Calculated properties

compound	space group	case	theory	remark	result	lab value
Li5Sn2	R-3m	(10-17) surface	r2SCAN+rVV10	perhaps lowered by a distortion	surface energy γ 0.72 J m⁻²	-
antiperovskite Ce3AlN	Pm-3m	(111) surface	r2SCAN	-	surface energy γ 1.17 J m⁻²	-
hexagonal Nb$_4$H$_3$Se$_2$S$_6$	P6$_3$/mmc	-	optB88-vdW	-	formation energy per atom -0.93 eV per atom	-
SiSe	Cmc21	-	r2SCAN+rVV10	-	ν of the most intense IR absorption 363 cm⁻¹; IR intensity of the strongest mode 252 km/mol per formula unit; total IR intensity per unit volume 6.21 km/mol per Å³; fraction of the total IR intensity in the strongest line 83 %; maximum phonon frequency ω$_{max}$ at the Gamma point (no NAC) 528 cm⁻¹	-
monoclinic ordered Hf$_{2.5}$Zr$_{0.5}$C$_2$	C2/m	-	r2SCAN	-	calculated E$_{gap}$ 0.00 eV	-
orthorhombic calcium iridium nitride Ca$_3$IrN$_3$	Cmcm	-	r2SCAN	-	formation energy per atom -0.83 eV per atom	-
tetragonal intermetallic Fe$_4$Pt$_5$	I4/mmm	-	r2SCAN	-	spectral bandwidth of optical hyperbolicity 0.00 eV; chroma C* 2; CIE 1976 lightness (L*) 84; redness (a*) 1; b* (yellowness/blueness) 1; smallest principal plasma frequency ħω_p 5.20 eV	-
K2NaMnO4	P21/m	-	HSE06, on the structure from r2SCAN+U, of the electrons alone, at long wavelengths	-	index of refraction 1.638; optical birefringence 0.032	-
Ca5Sn2As6	Pbam	-	r2SCAN+rVV10	-	maximum directional lattice thermal conductivity at 300 K from the Boltzmann transport equation with r2SCAN 2.08 W m⁻¹ K⁻¹	-
orthorhombic AgMoO$_6$As	P2$_1$2$_1$2$_1$	-	HSE06	-	calculated E$_{gap}$ 3.37 eV	-
Al3BC3	P63/mmc	-	r2SCAN	-	shear modulus 62 GPa; Young's modulus E 166 GPa	Al3BC3 (phase not stated): shear modulus 64 GPa (ceramic), Young's modulus 163 GPa (ceramic)
tetragonal PaCl$_4$F	I4/m	-	r2SCAN+rVV10	-	magnetization M 0.00 μB per atom	-
rhombohedral holmium chromium oxide Ho$_3$CrO$_6$(10-11) slab	R-3	-	r2SCAN	-	surface energy γ 1.62 J m⁻²	-
orthorhombic intermetallic ZrSn$_2$	Fddd	-	r2SCAN	-	shear modulus 61 GPa; Young's modulus E 151 GPa	-
Zr2RuGa3	Pm	-	r2SCAN	-	magnetization M 0.00 μB per atom	-
hexagonal diamond Si	P63/mmc	-	r2SCAN	-	formation energy per atom 0.01 eV per atom	-
monoclinic silver cadmium indium selenide AgCd$_2$InSe$_4$(11-1) slab	Cm	-	r2SCAN+rVV10	-	surface energy γ 0.41 J m⁻²	-
monoclinic Hg$_3$Se$_2$S(33-1) slab	Cc	-	r2SCAN	-	surface energy γ 0.21 J m⁻²	-
Sr3Ag4Ga4	Immm	-	r2SCAN	-	formation energy per atom -0.30 eV per atom	-
orthorhombic beryllium silicon nitride(120) slab	-	-	r2SCAN	-	surface energy γ 2.52 J m⁻²	-
Ni2AlGe3	C2221	-	PBEsol	-	bulk elastic modulus 133 GPa	-
orthorhombic lanthanum gold oxide LaAuO$_3$	Pbcm	-	HSE06	-	lattice thermal conductivity κ$_a$ at 300 K (Boltzmann transport, HSE06 hybrid functional) 5.49 W m⁻¹ K⁻¹; BTE-calculated LTC along the b axis at 300 K using HSE06 5.85 W m⁻¹ K⁻¹; κ$_L$ along c at 300 K (HSE06, phonon BTE) 10.24 W m⁻¹ K⁻¹; phonon mean free path at which the normalized cumulative κ$_L$ reaches 0.5 (BTE with HSE06, T = 300 K) 55.1 nm; mean lattice contribution to the thermal conductivity at 300 K with all elements monoisotopic (Boltzmann equation, HSE06) 7.20 W m⁻¹ K⁻¹; HSE06-BTE ratio of four-phonon to total scattering for heat-conducting modes at T = 300 K 4.1 %	-
YZnSn	P63/mmc	(0001) surface	r2SCAN	-	work function 2.16 eV	-
orthorhombic scandium antimonide Sc$_5$Sb$_2$	Cmcm	-	r2SCAN+rVV10	the magnetic order is undecided	magnetization M 0.05 μB per atom	-
orthorhombic intermetallic CaAuSn	Imm2	-	the Boltzmann equation for a metal (r2SCAN, scaled by Ziman's formula, with PBEsol's spin-orbit correction)	-	r2SCAN Ziman electron-phonon resistivity at 77 K, SOC-corrected where applicable 7.21 micro-ohm cm	-
orthorhombic CdSiAsP	I2$_1$2$_1$2$_1$	-	Boltzmann equation in r2SCAN+rVV10	-	wave-like tunneling fraction of the lattice thermal conductivity at 300 K from r2SCAN with van der Waals corrections 0.83 %; anisotropy factor κ$_{lat}$(max)/κ$_{lat}$(min) at T = 300 K from the BTE with the r2SCAN meta-GGA 1.11; lattice thermal conductivity along the least conductive direction at 300 K (BTE, r2SCAN) 8.21 W m⁻¹ K⁻¹; r2SCAN+vdW average phonon linewidth-to-frequency ratio at 300 K 1.0 %; mean κ$_{lat}$ at T = 300 K obtained by solving the phonon Boltzmann equation with r2SCAN force constants 8.74 W m⁻¹ K⁻¹	-
tetragonal barium silver indium oxide Ba$_2$AgInO$_4$	P4/mmm	-	perturbation theory (r2SCAN)	-	ion-clamped dielectric constant passed to AMSET 4.5	-
hexagonal intermetallic Ni$_2$Ga	P6$_3$/mmc	-	Meep, on r2SCAN	-	wire-grid polarisation extinction ratio for 365 nm light 20.6 dB; WGP transmittance at 365 nm 65 %	-
LiEuSn	Pnma	-	r2SCAN	-	atomic volume 26.3 Å^3/atom	-
hexagonal intermetallic Ba$_3$Al$_5$	P6$_3$/mmc	-	r2SCAN	-	theoretical density 3.87 g cm⁻³; signed distance to the hull of all other phases (positive above) 4 meV atom⁻¹; atomisation energy per atom 3.30 eV per atom; DOS at the Fermi level 0.42 per eV per atom	-
rhombohedral intermetallic Sc$_3$MgAu$_4$(01-18) slab	R-3m	-	r2SCAN	-	work function 3.75 eV	-
Cs3ErO3	C2/m, #12	-	r2SCAN+rVV10	4f moments left out	magnetization M 0.00 μB per atom	-